First-principles data

According to r2SCAN+rVV10, the reaction RuCp2 → C10H9Ru* + H* (dissociative adsorption) on bare Ir(111) facet (1.02 nm² surface cell) (remark: the saddle may be that of another motion) has a ZPE(TS) − ZPE(adsorbed state) of -0.04 eV and a change in the transition-state energy on including ZPE, versus separated reactants of -0.05 eV. According to r2SCAN ΔSCF on r2SCAN+rVV10 geometries, an O atom (in C9H21O3Ti; bonded to C and Ti, and to Zn of the surface; one of 2 alike) of the adsorbed product of the step Ti(OiPr)4 → Ti(OiPr)3* + OiPr* on bare wurtzite ZnO(10-10) (coverage 0.75 per nm²) (remark: not checked against measurements; the product may have lower forms) has a core-level O 1s binding-energy shift relative to O bonded to C and Ti in gaseous Ti(OiPr)4 of 0.17 eV, an initial-state part of the O 1s shift (relative to O bonded to C and Ti in gaseous Ti(OiPr)4) of 1.36 eV and a final-state (screening) part of the O 1s shift (relative to O bonded to C and Ti in gaseous Ti(OiPr)4) of -1.19 eV. According to r2SCAN+rVV10, TiO2 in the rutile structure with Ga on 2 of the Ti sites and 1 O site left vacant in 8 formula units (lowest-energy configuration found, (101) film coherently strained to SnO2, space group P1) (remark: not checked against measurements; for one orientation of the dopants; the film keeps a shear from its dopants' order) has an in-plane film strain due to the basal lattice mismatch (positive if tensile) of 3.64 % and an in-plane strain εc imposed through lattice constant c (tensile > 0) of 7.64 %. According to r2SCAN+rVV10, a substrate-free SnO2 film (tetragonal rutile, P42/mnm) with (100) orientation and 6 layers of cations (2×1 slab, both faces treated alike, 1 × (2 N substituting 3 O) per face, per 30 Å² cell) (remark: not checked against measurements) has an average cation Bader charge in cation layer 1 from the surface (averaged over both surfaces) of 2.17 e, an average cation Bader charge in cation layer 2 from the surface (averaged over both surfaces) of 2.49 e and an average cation Bader charge in cation layer 3 from the surface (averaged over both surfaces) of 2.59 e. According to ωB97M-V/SMD//B3LYP-D4, the third intermediate in the aqueous oxidation of the Zn-S bond of Zn(OH)(H2O)2-SH (a cluster model of ZnS) by Br2 (3 further explicit waters, etchant at 1 mol/L, multistep oxidation; at this point: with the bond whole and a new group other than water on the metal after the oxidant has split) has a Zn(central)–S(leaving) Wiberg index of 0.31, an intrinsic atomic orbital (IAO) charge on the Zn center of 1.43 e, a partial charge on the leaving sulfur from intrinsic atomic orbital analysis of -0.61 e and a Wiberg bond order (WBO) of the new zinc–bromine bond of 0.25. At the HSE06 ΔSCF level, a Ga atom (bonded to 3 N at 1.92 to 1.93 Å; 2.0 Å from the defect's centre; 5.9 Å into the GaN from the interface at the Ga face (0001) of GaN) at an N vacancy (charge +1; 6.0 Å into the GaN from the interface at the N face (000-1) of GaN) in a stack of Si3N4 on the polar faces of GaN (remark: atoms' shifts narrowly missed their lab check; one small model of the interface) shows a Ga 2p XPS chemical shift relative to the average binding energy inside defect-free GaN of 0.65 eV. According to RPBE//rev-vdW-DF2, the CH3CH2OH* → CH3CH2O* + H* step on the (111) facet of Rh precovered with 1.3 hfac per nm² (1.57 nm² cell, hfac: hexafluoroacetylacetonate) (remark: not checked against measurements) has an energy change of the surface reaction, each species adsorbed on its own of 0.08 eV. According to r²SCAN, Zn_i migration in cubic BAs (F-43m) (path: the lowest for long-range travel, charge +2) (remark: not checked against measurements) has a lowest principal component of the activation elastic dipole tensor, transition state minus the orientation average of the ground state (positive if the crystal expands) of -2.9 eV, an intermediate principal value of the saddle-point elastic dipole tensor relative to the orientation-averaged ground state (positive = expansive) of 5.2 eV and a max. principal value of the migration dipole tensor, transition state minus orientational average of the ground state (> 0 for expansion) of 5.2 eV. At the PBEsol ΔSCF on r2SCAN geometries level, yttrium incorporated on the zirconium sublattice complexed with a vacancy on the oxygen sublattice in ZrSiO4 (I4_1/amd) (charge +1, atom: Y with 7 O at 2.15 to 2.38 Å, part of the defect) (remark: such values missed their lab check, which had only other elements) shows a ΔEB(Y 3d) relative to Y_Zr (q = -1) of 0.94 eV. According to r2SCAN+rVV10, the reaction O-H* + InMe2(dmp) → O-InMe2* + NMe2Pr (first ligand exchange; dmp = 3-dimethylaminopropyl) on hydroxylated bixbyite In2O3(111), with 3.4 bridging OH per nm² (1.78 nm² cell) has a formed In-O bond length in the final state (FS) of 2.14 Å. According to HSE06 on r2SCAN geometries, an O atom (bonded to 1 In and 2 Ga at 1.84 to 2.05 Å) in a-In–Ga–Zn–O with cation ratio In:Ga:Zn = 1:4:1 (defect-free, melt-quenched sample 8) (remark: such values missed their lab check; a learned potential made the glass) has a ¹⁷O quadrupolar coupling constant C_Q of 5.22 MHz. According to r2SCAN molecular dynamics, a struck O lattice atom in HfO2 (monoclinic baddeleyite, a < b < c, β = 99°, PKA coordinated by 4 Hf, 192-atom supercell at 0 K, recoil direction about 3° from [100] and 61° from the direction to a bonded neighbor, impact parameter 1.1 Å to the O atom 2.8 Å ahead) (remark: this method missed its lab check in oxides) has a threshold displacement energy for any permanent damage of 41.0 eV and a displacement threshold energy Ed for creating a Frenkel pair of any atom of 41.0 eV. At the HSE06 ΔSCF on r2SCAN geometries level, hafnium incorporated on the yttrium sublattice complexed with hydrogen at an interstitial site in cubic Y2O3 (charge 0, on the Y site with 6 O at 2.28 Å, atom: O with 1 Hf at 2.14 Å and 3 Y at 2.28 to 2.37 Å, 2.1 Å from the defect) (remark: such values missed their lab check) shows an O 1s core-level shift relative to the perfect crystal of 0.38 eV. According to HSE, magnesium at an interstitial site in Si (charge +1, spin 1/2, about Td symmetry, nucleus: Mg with 10 Si at 2.50 to 2.78 Å, part of the defect and with the most spin) (remark: probably depends on the cell's size; sensitive to the k-mesh; the isotropic part lacks core polarization) has a ²⁵Mg HFC principal component Aii (smallest in magnitude) of -97.5 MHz, an intermediate-magnitude principal value of the ²⁵Mg hyperfine tensor of -97.5 MHz and a magnesium-25 hyperfine interaction along the principal axis of strongest coupling of -97.5 MHz. At the LAK on r2SCAN geometries level, an O atom (bonded to 3 In and 1 Zn; 2.46 Å from the defect) at an O vacancy holding two H (charge 0; as two H on metals; the missing O was bonded to 1 In and 2 Ga; nearest metals Ga at 2.0 Å, Ga at 2.2 Å, In at 2.7 Å, In at 3.4 Å and In at 3.6 Å) in a-In–Ga–Zn–O with cation ratio In:Ga:Zn = 3:1:1 (remark: such values missed their lab check; a learned potential made the glass; the sign means little, as η is near 1) shows a ¹⁷O quadrupolar coupling constant C_Q of 2.57 MHz. According to r²SCAN, one fluorine atom introduced into the amorphous W4N structure (single cell, lowest-energy site, W neighbors at 2.08, 2.10 and 2.24 Å) (remark: a most stable site has a host atom moved to another place, and a lower one may have been missed; a learned potential made the glass) has a Bader charge on F of -0.79 e, an approximate partial atomic volume of fluorine of 8.3 Å3 and a maximum host-atom displacement (W atom) of 1.63 Å. At the TASK on r2SCAN geometries level, MgZnO2 (Pmc2₁) with 6.25% Ge substitution for Zn (1.3×10²¹ cm⁻³) (chemically ordered alloy, neutral supercell dopants, host r2SCAN lattice constants, m site symmetry, SOC neglected) (remark: not checked against measurements; another form is close in energy, and other methods may prefer it) shows a computed mean energy of the second-lowest impurity band in the gap relative to the VBM of 1.67 eV, a computed lower band edge of the next-to-lowest impurity band in the gap, above EV of 1.58 eV, a computed top of the second-lowest impurity band in the band gap, measured from the valence band maximum of 1.71 eV, an occupancy of the second-lowest band of impurity states in the forbidden gap of 100 %, a Ge projection of the second impurity band up from the bottom of the gap of 26 % and a share on Ge's neighbours of the second-lowest impurity band in the gap of 51 %. At the HISS level, a Ga-site vacancy close to the Al2SiO5/GaN(0001) interface (3.5 Å deep in GaN from interface 1, the Ga-polar (0001) face of GaN in contact with Al2SiO5, 4-fold N coordinated) (remark: one site in one model; shallow levels aren't counted; the defect moves or rebonds away from this site; includes a wider rearrangement of the stack) shows an equilibrium charge state with EF = E_VBM of GaN of 4 e and a most stable defect charge when the Fermi energy is at the bottom of the GaN conduction band of -3 e. At the HSE level, Y on Zr's site next to Y on Zr's site in HfZrO4 (Pc) (an ordered alloy, in its lowest form at each charge) (remark: not checked against measurements) shows a relaxation volume in charge state 0 of 16.8 Å3, a formation energy sensitivity to equibiaxial tensile strain in the (001) plane for the defect with charge 0, ∂E_form/∂ε of -266 meV/% and a strain coefficient of the formation energy for uniaxial stress along [100], tension positive, charge state q = 0 of 0 meV/%. According to r2SCAN+rVV10 on r2SCAN geometries, an added aluminum atom in amorphous SiO2 of low density (net charge 0, mean of the cells) (remark: not checked against measurements; the glass is a bond-switching model; a saddle is unconfirmed) has an energy barrier to migrate 10 Å from the most stable site of 1.95 eV. According to HSE06 (partly with r2SCAN force constants) + T-matrix, the C vacancy in 3C-SiC (F-43m) (net charge +2 e) (remark: not checked against measurements; the defect's scattering is probably a little low; a charged defect's resonance can depend on the cell's size; from a small supercell, whose images affect the defect strongly; a lower structure may have been missed; this charge state may not be the stable one) has a minimum resonant phonon-scattering frequency, sharp or broad, from the phase shifts δ(ω) of 5.7 THz. At the HSE level, F on O's site next to Y on Zr's site in monoclinic ZrO2 (P21/c) (charge -1, spin 1/2, on the O site with 3 Zr at a mean 2.09 Å, about C1 symmetry, nucleus: Zr with 7 O at 2.05 to 2.29 Å, 5.71 Å from the atom with the most spin) (remark: hardly checked against measurements for such a metal; much of the isotropic part may be the PAW potential's error; the isotropic part is numerically unsure by about 3 MHz; the orbital term is left out, and may be large; the isotropic part lacks core polarization) shows an a_iso(⁹¹Zr) of -6.69 MHz. At the r2SCAN+rVV10 level, the etch step *GaCl + HCl(g) → *GaCl-Cl + H (on 1 Sb) (HCl splitting its H-Cl bond; once the site has reacted with 1 HCl) on bare GaSb(110) (1.58 nm² cell) (remark: its k-points omit Γ, so the gap may be too wide) shows a HOMO level of the slab before the etch step (E_vac = 0) of -5.32 eV and a slab LUMO energy vs. vacuum before the reaction step of -4.00 eV. According to r2SCAN+rVV10, the reaction Si2Cl6 → SiCl3* + SiCl3* (dissociative adsorption; SiCl3 = trichlorosilyl) on unpassivated a-InGaZnO4 surface (1.16 nm² supercell) (remark: not checked against measurements; one patch of a glass that a learned potential made) has an adsorption energy E_ads of the reactant (negative = exothermic) of -2.00 eV, a reaction energy relative to the separated reactants of -2.85 eV and a ΔE from the isolated reactants to the product at the lowest-energy site found of -3.33 eV. According to HISS, O at an interstitial site near the interface between (11-20)-oriented 4H-SiC and its SiO2 overlayer (1.7 Å into the 4H-SiC from interface 2, bonded to 3 Si at charge +2, bonded to 1 C + 1 Si at charge -2, Fermi level at the VBM of 4H-SiC, against O2 molecules) (remark: one site in one model; not checked against measurements) has an E_f (q = 0) of -1.69 eV. At the TASK on r2SCAN+rVV10 geometries level, a shorted capacitor of polar (Pca21) Hf0.5Zr0.5O2 (001) between Ta-ended TaN(111) electrodes (8 cation planes thick, ordered alloy, rock-salt TaN strained to fit the film, abrupt single-domain model, polarization counted from cubic fluorite, with 1/2 O removed for each outermost cation at its top interface, polarized away from the top interface) (remark: not checked against measurements; an electrode reconstructed; an electrode reconstructed in the reference capacitor) shows a top-interface n-type SBH change from its stoichiometric value of 0.30 eV. At the r2SCAN+rVV10 level, the reaction Si-O + NH3 → Si-NH2 + H-O of one molecule with one Si-O bond in amorphous Zn2SiO4 (at one 1.61 Å bond picked as typical, with the attacked Si bonded to 4 O, and the leaving O to 1 Si and 2 Zn at angles of 108° and 143° to the bond) (remark: a learned potential made the glass; other bonds change too) shows a ZPE(pre-reaction complex) − ZPE(free molecule) − ZPE(empty glass) of 0.17 eV. At the r²SCAN level, fluorine incorporated on the oxygen sublattice complexed with a vacancy on the oxygen sublattice in alpha-quartz SiO2 (P3_221) (total spin moment of 1 μB in the 0 charge state and 0 μB in the -1 charge state, with a metastable structure in the 0 charge state) (remark: it has rearranged away from the named sites) shows a mass-weighted atomic displacement between the relaxed 0 and -1 charge states of 7.30 amu^½ Å and a maximum displacement of any atom between the q = 0 and q = -1 geometries of 0.73 Å. At the HSE06 on r2SCAN+rVV10 geometries level, rock salt AlN with C on 2.08% of the anion sites and O on 2.08% of the anion sites (Al48CN46O supercell, zero stress) (remark: not checked against measurements) shows a VBO vs. wurtzite phase, anion-site alignment of 0.60 eV and a CBM relative to wurtzite CBM (aligned at the anions) of 1.33 eV. According to r2SCAN+rVV10 on rescaled r2SCAN geometries, I trapped at a vacancy of Si in CoSi (P213) (I next to 7 Co and 6 Si, including the vacancy's formation, I taken from HI with release of H2, removed Si referred to the pure element) (remark: not checked against measurements) has an E_sol (no ZPE) of 6.26 eV and a solution energy including r2SCAN zero-point energy of 6.29 eV. According to B3LYP-D4/C-PCM with no outer waters, [CrO3(C2H4O2)] in water (tetrahedral, singlet, ligand bound by 1 carboxyl O, protonated at carboxyl O; ligand, in any protonation state: acetate) has an O–H bond length of the H with the most positive partial charge of 0.990 Å, a vibrational zero-point energy of 190.6 kJ/mol and a Cr coordination number of 4. According to HISS, an O vacancy with added H and F near the interface of monoclinic HfO2(001) on amorphous SiO2 (within monoclinic HfO2, 0.2 Å away from interface no. 1) (remark: one site in one model; the defect moves or rebonds away from this site; includes a wider rearrangement of the stack; not checked against measurements) has a passivation reaction energy (negative if exothermic) exchanging atoms with H2 molecules and F2 molecules (Fermi level at mid-gap of monoclinic HfO2) of -3.21 eV and a passivation reaction energy (negative if exothermic) from HF (Fermi level at mid-gap of monoclinic HfO2) of -0.17 eV.